Within optB88-vdW, neutral antisite Cd on the Hg sublattice in CdHgZn2S4 (P3m1) (32-atom cell, from the pure elements) (remark: doubtful: it includes the strain energy of another functional's geometry) is found to have a formation energy E_f of -1.20 eV.
Within SevenNet-l3i5 (machine-learned potential), Ti substituting for V in VMoB4 (Pmmm) (1 in 4) is found to have a ΔE_sub of -1.23 eV.
Within DFT (PBE), alpha-Bi(11-20) (13.8 Å film) is found to have a DOS within ~0.2 eV of E_F of 0.284 states/eV per atom.
HfGeZrTiO8 (Pm) was studied in HSE06 hybrid DFT, where its calculated widest gap in the density of states around E_F equals 3.544 eV and its calculated electronic gap between occupied and empty levels equals 3.544 eV.
Within DFT (PBEsol), RbK3Hg2O4 (Amm2) (remark: doubtful) is found to have an average electron effective mass of 0.79 m_e.
Zr2N(001) (P42/mnm) (8.2 Å film) was studied in DFT-LDA (remark: doubtful: it includes the strain energy of another functional's geometry), where its surface formation energy equals 2.58 J/m2.
Within HSE06@PBE, the (11-20) surface of MgZnO2 (R3m) (9.7 Å film) is found to have an ionization potential (IP) of 7.03 eV.
Within TPSS, AlBN2(010) (Pmc21) (20.1 Å film) is found to have an ionization potential (IP) of 5.19 eV.
InGaNAs(11-20) (P3m1) (3.8 Å film) was studied in PET-MAD-S 1.6 (machine-learned potential), where its surface formation energy equals 0.49 J/m2.
Within DFT (PBEsol), AlGaB2As4 (P-42m) is found to have a polycrystalline P-wave velocity of 6.112 km s⁻¹, a transverse elastic wave velocity in the polycrystal of 3.625 km s⁻¹ and a Debye temperature derived from elastic moduli of 456.6 K.
monoclinic HfO2 (P21/c) was studied in TPSS (remark: doubtful: it includes the strain energy of another functional's geometry), where its formation energy from the elements equals -3.62 eV atom⁻¹. Experimentally, it has a formation enthalpy of -1145 kJ/mol, or -3.956 eV/atom (monoclinic).
3R-MoS2 (R3m) was studied in HSE06 hybrid DFT, where its calculated minimum vertical band gap equals 2.264 eV.
A neutral O vacancy defect (site 1 of 6) in Ba2SrTi3O9 (Amm2) (30-atom cell) was studied in r2SCAN meta-GGA, where its total spin magnetic moment of the cell equals 1.952 Bohr magnetons and its maximum spin magnetic moment on a single atom equals 0.264 Bohr magnetons.
Bi2Se3(100) (Pnma) (11.7 Å film) was studied in DFT-LDA, where its CBM depth below vacuum equals 4.61 eV.
A neutral O vacancy (next to 2 Ge and 1 Sn) in SnGeO4 (Cmmm) (24-atom cell, from the pure elements) was studied in DFT (PBE), where its formation energy E_f equals 3.46 eV.
Within HSE06@PBE, a (110) film of Cs2PtBr6 (about 8 Å thick (on the ordered crystal's own axes), with I for the outermost Br) is found to have an ionization potential (IP) of 6.37 eV.
Within DFT (PBEsol), a Tl substitutional on Sn (site 1 of 3) in ordered Sn0.375Ge0.625 (P3m1) (1 in 12) is found to have a ΔE_sub of 0.75 eV.
NiIr3Ge2Si2 (Fmm2) was studied in SevenNet-0 (machine-learned potential), where its volume per atom equals 14.3 Å3/atom.
Within DFT (PBE), an O substitutional on N (site 3 of 8) in ZrSi2N4 (Pm) (6.25% O) is found to have a total spin magnetic moment of the cell of 1 Bohr magnetons and a maximum spin magnetic moment on a single atom of 0.116 Bohr magnetons.
D03 Fe3Si was studied in DFT-LDA, where its magnetic moment equals 1.08 μB per atom. Measurements on it find a saturation moment per atom of 1.21 μB (D0_3 (AlFe3 type), 6.5 K).
Within DFT (PBEsol), a C substitutional on N in TaMoN2 (P63/mmc) (1 in 16) (remark: doubtful: it includes the strain energy of another functional's geometry) is found to have a ΔE_sub of 1.30 eV.
Within r2SCAN meta-GGA, a neutral Ti vacancy defect (site 1 of 3) in WTi7N8 (P-3m1) (32-atom cell) is found to have a DOS within ~0.4 eV of E_F of 0.464 states/eV per atom.
A Sb substitutional on Te (site 1 of 2) in Mg2Cd2SeTe3 (C2) (16.7% Sb) was studied in r2SCAN meta-GGA, where its cell parameter a equals 14.66 Å, its b-axis lattice constant equals 6.260 Å, its c lattice constant equals 6.282 Å, its ⟨d_NN⟩ (dopant site, 4-fold coordination) equals 2.798 Å and its change in average atomic volume equals -0.185 %.
Within MACE-MPA-0+D3(BJ) (machine-learned potential), ordered InP0.8As0.2 (I-4m2) is found to have a Voigt–Reuss–Hill shear modulus of 26.66 GPa, a modulus of elasticity (Hill average) of 70.93 GPa, a second-order elastic constant C11 of 112.9 GPa, a second-order elastic constant C12 of 37.16 GPa, a second-order elastic constant C13 of 58.90 GPa and a second-order elastic constant C33 of 90.76 GPa.
WSSe (R3m) was studied in DFT-LDA, where its harmonic mean of the directional hole effective masses equals 0.709 m_e.
NaCl-type CdSe(110) (4.0 Å film) was studied in PET-MAD-S 1.6 (machine-learned potential), where its surface formation energy equals 0.39 J/m2.
Tl2AlInSe4(100) (I-42m) (8.0 Å film) was studied in HSE06@PBE, where its CBM depth below vacuum equals 4.72 eV.
Within AM05, a neutral Ru vacancy defect in B2 RuAl (32-atom cell, Ru-rich) (remark: doubtful: it includes the strain energy of another functional's geometry) is found to have a formation energy E_f of 1.81 eV.
ordered In0.25Al0.75N(010) (Cm) (8.0 Å film) was studied in DFT-LDA, where its calculated energy gap equals 1.59 eV.
A neutral Cr vacancy in ZnCr2Se4 (Fd-3m) (28-atom cell) was studied in DFT (PBE), where its total spin magnetic moment of the cell equals 18.05 Bohr magnetons and its maximum spin magnetic moment on a single atom equals 2.945 Bohr magnetons.
SrAg2Hg(001) (Cmcm) (3.8 Å film) was studied in DFT (PBE), where its mean nearest-neighbor separation equals 2.960 Å, its slab thickness d between the centres of the outermost atoms equals 2.758 Å and its shortest nearest-neighbor distance equals 2.758 Å.
SnSi5(11-20) (P3m1) (5.9 Å film, hydrogen-capped) was studied in DFT (PBE), where its CBM depth below vacuum equals 3.36 eV.